Computed values

Crystal  Symmetry  Case  Method  Electronic density of states near the Fermi level (within about 0.4 eV) [states/eV per atom]
W₃P  #121  Se on the P site, Se doping level: 12.5%  r2SCAN  0.587
Pd4S  P-421c  -  rSCAN  0.585